{"compound": "Y3HfCu2", "space_group": "P4/mmm", "method": "GGA-PBEsol", "density of states within about 0.2 eV of the Fermi level [states/eV per atom]": 0.897, "shear modulus (Hill average) [GPa]": 41.10, "Young's modulus (Hill average) [GPa]": 104.2, "elastic constant C11 [GPa]": 128.6, "elastic constant C12 [GPa]": 42.89, "elastic constant C13 [GPa]": 52.35}
{"compound": "MgWRh2", "space_group": "P4/mmm", "method": "r²SCAN", "lattice constant a [Å]": 2.874, "lattice constant c [Å]": 7.150, "density [g/cm³]": 11.64, "mean distance to the nearest neighbour [Å]": 2.694, "shortest distance from W to its first shell of neighbours [Å]": 2.682, "longest distance from W to its first shell of neighbours [Å]": 2.874}
{"compound": "Al2NP", "space_group": "R3m", "method": "DFT-LDA", "shear modulus (Hill average) [GPa]": 54.66, "Young's modulus (Hill average) [GPa]": 141.8, "elastic constant C11 [GPa]": 183.7, "elastic constant C12 [GPa]": 64.53, "elastic constant C13 [GPa]": 72.96, "elastic constant C33 [GPa]": 282.6}
{"compound": "SiGe", "space_group": "P3m1", "method": "HSE", "calculated smallest direct gap [eV]": 1.334}
{"compound": "bismuthinite (Bi2S3)", "space_group": "Pnma", "system": "-0.75% biaxial strain in the (100) plane", "method": "MACE-MPA-0+D3(BJ) (machine-learned potential)", "energy relative to the unstrained cell [meV/atom]": 0.761, "mean in-plane stress, positive in tension [GPa]": -0.675}
{"compound": "SnSi7", "space_group": "Pmm2", "system": "at 0.5 GPa", "method": "r²SCAN", "longest distance from Sn to its first shell of neighbours [Å]": 2.563, "change in volume [%]": -0.563}
{"compound": "Ta2Ru2NiCo3", "space_group": "C2/m", "method": "HISS+SOC", "volume [Å³ per atom]": 12.8}
{"compound": "K3LuTa2O8", "space_group": "P-3m1", "system": "cell parameters taken from K3LuV2O8", "method": "TASK", "calculated smallest direct gap [eV]": 6.069}